Simulation summary

- F<sub>6</sub>MgPd (space group R-3, No. 148), (10-10) slab, film 5.8 angstroms in thickness: HSE06 hybrid DFT (remark: doubtful: it includes the strain energy of another functional's geometry) surface formation energy 1.20 J/m^2
- BCo (space group I4<sub>1</sub>/amd, No. 141), (110) slab, film 5.2 angstroms in thickness: DFT (PBEsol) surface formation energy 2.52 J/m^2
- HfNi2Te3 (space group C2/m), (110) surface, 11.2 Å film: PET-OMat-S (machine-learned potential) surface formation energy 0.42 J/m^2
- Co<sub>4</sub>Fe<sub>5</sub>Ge (space group C2/m, No. 12), (100) slab, film 23.0 angstroms in thickness: r2SCAN meta-GGA surface formation energy 3.08 J/m^2
- PtRuTa<sub>2</sub> (space group I4/mmm, No. 139), (100) slab, film 8.1 angstroms in thickness: r2SCAN+D3(BJ)-ATM+SOC surface formation energy 3.23 J/m^2
- LaMg<sub>2</sub>Zn<sub>2</sub> (space group I4/mmm, No. 139), (100) slab, film 6.5 angstroms in thickness: DFT-LDA (remark: doubtful: it includes the strain energy of another functional's geometry) surface formation energy 1.03 J/m^2
- CaTiF6 (space group C2/m), (100) surface, 4.1 Å film: r2SCAN+rVV10 surface formation energy 0.43 J/m^2
- α-cristobalite O<sub>2</sub>Si (space group P4<sub>1</sub>2<sub>1</sub>2, No. 92), (001) slab, film 12.3 angstroms in thickness: SCAN+rVV10 (remark: doubtful: it includes the strain energy of another functional's geometry) surface formation energy 2.23 J/m^2; vs experimental value: O2Si (phase not stated): mean surface energy = 0.287 J/m²